Computed values

We ran the RPA on the volume (on r²SCAN's orbitals) on rhombohedral CsRb2TlAt4 (R-3m, No. 166) and found that its volume by the RPA is 43.90 Å³ per atom.

We ran the RPA on the volume (on r²SCAN's orbitals) on triclinic MgSO3·5H2O (P-1, No. 2) and found that its volume by the RPA is 8.67 Å³ per atom.

When orthorhombic Na2NiCoO4 (Imma, No. 74) is calculated with the RPA on the volume (on r²SCAN's orbitals), the volume by the RPA is 9.46 Å³ per atom.

When monoclinic lithium pertechnetate (LiTcO4) (P21/c, No. 14) is calculated with the RPA on the volume (on r²SCAN's orbitals), the volume by the RPA is 13.76 Å³ per atom.

When rhombohedral Li2HfTeO6 (R3, No. 146) is calculated with the RPA on the volume (on r²SCAN's orbitals), the volume by the RPA is 11.34 Å³ per atom.

When orthorhombic scandium monosilicide (ScSi) (Cmcm, No. 63) is calculated with the RPA on the volume (on r²SCAN's orbitals), the volume by the RPA is 18.88 Å³ per atom.

When hexagonal magnesium cyanamide (MgCN2) (P63/mmc, No. 194) is calculated with the RPA on the volume (on r²SCAN's orbitals), the volume by the RPA is 10.84 Å³ per atom.

When monoclinic Mg4Si2O7(OH)2·H2O (Cm, No. 8) is calculated with the RPA on the volume (on r²SCAN's orbitals), the volume by the RPA is 11.59 Å³ per atom.

When tetragonal PtCrO4 (I41md, No. 109) is calculated with the RPA on the volume (on r²SCAN's orbitals), the volume by the RPA is 10.26 Å³ per atom.

We ran the RPA on the volume (on r²SCAN's orbitals) on orthorhombic CoMnO3(OH) (Pmn21, No. 31) and found that its volume by the RPA is 7.90 Å³ per atom.

We ran the RPA on the volume (on r²SCAN's orbitals) on monoclinic Si3O4N2H2 (C2/c, No. 15) and found that its volume by the RPA is 11.20 Å³ per atom.

We ran the RPA on the volume (on r²SCAN's orbitals) on rhombohedral LiBeTiF7 (R3, No. 146) and found that its volume by the RPA is 15.04 Å³ per atom.

We ran the RPA on the volume (on r²SCAN's orbitals) on monoclinic Li2MgCdHfO5 (Cm, No. 8) and found that its volume by the RPA is 10.36 Å³ per atom.

When rhombohedral Ca3MoO6 (R-3, No. 148) is calculated with the RPA on the volume (on r²SCAN's orbitals), the volume by the RPA is 13.84 Å³ per atom.

We ran the RPA on the volume (on r²SCAN's orbitals) on Co2MnO5(OH) (Cm) and found that its volume by the RPA is 8.48 Å³ per atom.

When monoclinic Y2Be2[B2O6(OH)](OH)3 (P21, No. 4) is calculated with the RPA on the volume (on r²SCAN's orbitals), the volume by the RPA is 8.07 Å³ per atom.

When monoclinic K2Si2O5·10H2O (C2, No. 5) is calculated with the RPA on the volume (on r²SCAN's orbitals), the volume by the RPA is 8.62 Å³ per atom.

When monoclinic KLi2(OH)3 (P21/m, No. 11) is calculated with the RPA on the volume (on r²SCAN's orbitals), the volume by the RPA is 9.50 Å³ per atom.

We ran the RPA on the volume (on r²SCAN's orbitals) on tetragonal Tl5Te2I (I4/mcm, No. 140) and found that its volume by the RPA is 34.62 Å³ per atom.

When orthorhombic Cs5InTe4 (I222, No. 23) is calculated with the RPA on the volume (on r²SCAN's orbitals), the volume by the RPA is 54.49 Å³ per atom.

We ran the RPA on the volume (on r²SCAN's orbitals) on monoclinic Cu2MgSiTe3S (Cm, No. 8) and found that its volume by the RPA is 25.16 Å³ per atom.